WK3OHS4 [Pmn2_1, No. 31] by HSE06 => calculated energy band gap 3.27 eV
ordered K0.5Na0.5NbO3 [R3, No. 146] by r²SCAN+rVV10 => calculated energy band gap 2.83 eV
BaB4O7 [Ama2, No. 40] by r2SCAN => calculated energy band gap 5.39 eV
In2ZnS4 [P2_1/m, No. 11] by G0W0 with spin-orbit coupling => calculated energy band gap 2.81 eV; vs lab value: In2ZnS4 (phase not stated): band gap 2.96 eV (single crystal, 80 K, cathodoluminescence)
BaGe2P2 [P4_2mc, No. 105] by HSE06 => calculated energy band gap 1.25 eV
TiO4Se [P2_1/c, No. 14] by HSE06 => calculated energy band gap 4.17 eV
Cs2NO2Cl [Amm2, No. 38] by HSE06+D3 => calculated energy band gap 4.33 eV
Zr3GeO8 [I-42m, No. 121] by HSE06 => calculated energy band gap 5.72 eV
Zn2P2Se6 [R-3] by HSE06 => calculated energy band gap 2.14 eV
Hg2WO4 [C2/c], start: r²SCAN by GW (G0W0@r²SCAN) => calculated energy band gap 3.02 eV
Mn3SeS2 [I4/mmm, No. 139] by HSE06+D3 => calculated energy band gap 2.50 eV
cubic perovskite NbBaO3 by HSE06 => calculated energy band gap 0.00 eV
Al3CdLiAs4 [P6_3mc, No. 186] by HSE06+D3 => calculated energy band gap 2.05 eV
Li2B3N3Br2 [P321, No. 150] by HSE06 => calculated energy band gap 4.99 eV
Be(N3)Cl [P2/c] by r2SCAN => calculated energy band gap 4.51 eV
AgPtSr2P2 [Pmma, No. 51] by r²SCAN+rVV10 => calculated energy band gap 0.00 eV
Al2PbI2Br6 [C2/m, No. 12] by HSE06 => calculated energy band gap 3.96 eV
AlBO3 [R-3c, No. 167] by HSE06 => calculated energy band gap 7.17 eV
Ac2ZnO4 [Cmce] by HSE06 => calculated energy band gap 2.75 eV
Na3Tl2 [R-3m] by r2SCAN => calculated energy band gap 0.00 eV
Zr2B2S [R-3m, No. 166] by PBEsol => calculated energy band gap 0.00 eV
Sr2H2(BH4)I [R3m] by HSE06 => calculated energy band gap 4.03 eV
AlInCdTe4 [I-4, No. 82] by r²SCAN+rVV10 => calculated energy band gap 1.70 eV
GaSrAsO [R3m, No. 160] by HSE06 => calculated energy band gap 1.94 eV
NaGeSbO5 [C2/c, No. 15] by HSE06 => calculated energy band gap 4.16 eV
HoCu3I6 [Pmn21] by HSE06 (remark: 4f levels left out) => calculated energy band gap 2.95 eV
Sn2SrSe3 [P-3m1, No. 164] by HSE06 => calculated energy band gap 0.79 eV
FeIn2GaTe4 [C2] by HSE06 => calculated energy band gap 0.49 eV
ordered GeSb0.5P1.5 [Pnma, No. 62] by r²SCANh => calculated energy band gap 1.88 eV
Na3CrO3F3 [R3] by HSE06 => calculated energy band gap 4.03 eV
ThMnSe3 [Cmcm, No. 63] by r2SCAN => calculated energy band gap 1.00 eV
InCuGeSe4 [I-4, No. 82] by r2SCAN => calculated energy band gap 0.93 eV; vs lab value: InCuGeSe4 (tetragonal): band gap 1.23 eV